Calculated properties

At the HSE level, Zr₃Ta₂C₅ (C2/m, #12) (remark: doubtful: it includes the strain energy of another functional's geometry) shows a heat of formation of -0.95 eV per atom.
According to GGA-PBEsol, CuCo₂As₂O₈ (P1̄, #2) has a calculated energy band gap of 0.00 eV.
At the GGA-PBEsol level, Fe₂Pt₂PdMn₃ (C2/m, #12) shows a cell parameter a of 7.363 Å, a lattice parameter b of 7.469 Å, a unit-cell edge length c of 5.338 Å, a crystal density of 12.04 g/cm³, a mean nearest-neighbour (NN) spacing of 2.622 Å and an average distance from Mn to its 12 nearest neighbors of 2.663 Å.
At the GAM level, a thin (010)-oriented layer of PdNiSn (slab thickness of about 9 Å, indexed in the ordered cell, Pd atoms nearest the surface replaced with Au) shows a mean density of states in a window of roughly ±0.2 eV centred on EF of 0.464 states/eV per atom.
According to GGA-PBEsol, the (101̄0) face of GdPdIn (P6̄2m, #189) (slab thickness = 6.6 Å) has a work function of 3.10 eV.
According to BEEF-vdW, the (110) surface of Sc5As4Se (I4/m) (18.1 Å film) has a work function of 4.01 eV.
At the r2SCAN-L level, IrPd₃Ge₂Si₂ (Pm, #6) (remark: doubtful: it includes the strain energy of another functional's geometry) shows a heat of formation of -0.41 eV per atom.
According to HSE, the (100) face of sodium nickel oxide (NaNiO₂) (Pmmn, #59) (slab thickness = 7.0 Å) (remark: doubtful) has a conduction band minimum below the vacuum level of 3.42 eV.
At the GGA-PBEsol level, a V_Cd× center (site 2 of 2) in Mg₃Cd₂HgS₆ (Cm, #8) (36-site supercell, all Δμ = 0 relative to the elemental phases) shows a defect formation energy of 4.31 eV.
According to r²SCAN, an Au_Pt center in PtPd₂Ge₄ (R3̄m, #166) (substituted fraction x = 1/4) has a mean density of states in a window of roughly ±0.4 eV centred on EF of 0.336 states/eV per atom.
According to LDA, Hf₂Se₃Te (Pm, #6) (remark: doubtful: it includes the strain energy of another functional's geometry) has a heat of formation of -1.18 eV per atom.
At the LDA level, a 2D sheet of ZrSn₂Se₆ (P3̄1m, #162) (N = 2 layers) shows a conduction band minimum below the vacuum level of 6.07 eV.